{"compound": "fluorinated monoclinic HfO2(001), with 7.6 bridging F per nm²", "system": "surface O atom (bonded to 2 Hf, and to Zn of the adsorbate; 0.3 Å below the adsorbate-free surface's top heavy atom) beside intact adsorbed ZnEt2, coverage 0.95 per nm²", "method": "PBEsol ΔSCF on r2SCAN+rVV10 geometries", "remark": "its lab check passed, but had no case like this; one of several forms of this termination; the surface is metastable, as it has a lower form", "O 1s BE (vs. E_vac of the adsorbate-free surface, one-point calibration to experiment) [eV]": 536.02, "O 1s chemical shift referenced to the substrate's own O 1s line [eV]": -0.50}
{"compound": "SiO2(101) (α-cristobalite, single SiOH: 4.9 nm⁻²)", "system": "surface O atom (bonded to Si, and to Al of the adsorbate; 0.4 Å below the adsorbate-free surface's top heavy atom) beside the adsorbed product of the step O-AlH2(NMe3)* + O3 → O-AlH(NMe3)(OOOH)* (earlier: AlH3(NMe3) binds at O-H and loses H as H2), 0.61 nm⁻² coverage", "method": "PBEsol ΔSCF on r2SCAN+rVV10 geometries", "remark": "its lab check passed, but had no case like this; the product may have lower forms", "O 1s BE (vs. E_vac of the adsorbate-free surface, one-point calibration to experiment) [eV]": 537.14, "O 1s chemical shift referenced to the substrate's own O 1s line [eV]": -0.81}
{"compound": "hydroxylated α-Al2O3(0001), with 15.3 bridging OH per nm²", "system": "O atom (in C6H14O3V; bonded to C and V; accepting an H bond from O; one of 2 alike) of the adsorbed product of the step O-H* + VO(OiPr)3 → O-VO(OiPr)2* + iPrOH, coverage 0.73 per nm²", "method": "PBEsol ΔSCF on r2SCAN+rVV10 geometries", "remark": "its lab check passed, but had no case like this; the product may have lower forms", "O 1s BE (vs. E_vac of the adsorbate-free surface, one-point calibration to experiment) [eV]": 536.08, "O 1s chemical shift referenced to the substrate's own O 1s line [eV]": 1.74}